At the BLYP+D3 level, CdHgCl4 in C2/m shows a lowest optical phonon frequency at Γ (imaginary shown as negative) of 37.55 cm-1.

According to PBE, NaZrS₂ in #160 has a lowest optical phonon frequency at Γ (imaginary shown as negative) of 122.6 cm-1.

At the SevenNet-0 (machine-learned potential) level, anatase titania in #141 shows a lowest optical phonon frequency at Γ (imaginary shown as negative) of 80.71 cm-1.

According to PBE, NaAuTe in #194 (+0.5% uniaxial strain parallel to [0001]) has a lowest optical phonon frequency at Γ (imaginary shown as negative) of 13.46 cm-1.

At the SevenNet-l3i5 (machine-learned potential) level, MoReC₂Te₂ in #10 (remark: doubtful: it relaxed to a cell whose proportions differ from the given one's by over 8%) shows a lowest optical phonon frequency at Γ (imaginary shown as negative) of -396.9 cm-1.

At the PBEsol level, a sheet of CrCl3 (+3% biaxial strain in its plane) shows a lowest optical phonon frequency at Γ (imaginary shown as negative) of 102.6 cm-1.

According to PBE, MgSiO₃ (magnesium metasilicate) in #12 (uniaxially strained by +2.25% along [010], zero transverse strain) has a lowest optical phonon frequency at Γ (imaginary shown as negative) of 143.8 cm-1.

At the PET-OMat-S (machine-learned potential) level, W4CoNi in R-3m shows a lowest optical phonon frequency at Γ (imaginary shown as negative) of -50.66 cm-1.

At the r2SCAN level, GeSi5 in I-4m2 shows a lowest optical phonon frequency at Γ (imaginary shown as negative) of 124.2 cm-1.

According to PET-OMat-S (machine-learned potential), MoNbSi2 in R-3m has a lowest optical phonon frequency at Γ (imaginary shown as negative) of 59.58 cm-1.

At the PET-MAD-S 1.6 (machine-learned potential) level, ordered Na₁.₅Li₁.₅P in #156 shows a lowest optical phonon frequency at Γ (imaginary shown as negative) of 73.97 cm-1.

According to GFN1-xTB (tight binding), PbSi5Ge6 in C2 has a lowest optical phonon frequency at Γ (imaginary shown as negative) of 47.00 cm-1.

At the MACE-MPA-0 (machine-learned potential) level, Ru₂PtCuAl₂ in #115 shows a lowest optical phonon frequency at Γ (imaginary shown as negative) of -104.8 cm-1.

According to PET-OMat-S+D3(BJ) (machine-learned potential), 4H-zinc sulphide ((0001) in-plane biaxial strain of +1.6%, no out-of-plane cell relaxation) has a lowest optical phonon frequency at Γ (imaginary shown as negative) of 58.02 cm-1.

According to PET-OMAD-S (machine-learned potential), HfZrSi2O8 in C222 has a lowest optical phonon frequency at Γ (imaginary shown as negative) of 102.7 cm-1.

At the PBEsol level, δ-AuSn in #194 ([0001], [112̄0] shear strain component = +1.5%) shows a lowest optical phonon frequency at Γ (imaginary shown as negative) of 53.35 cm-1.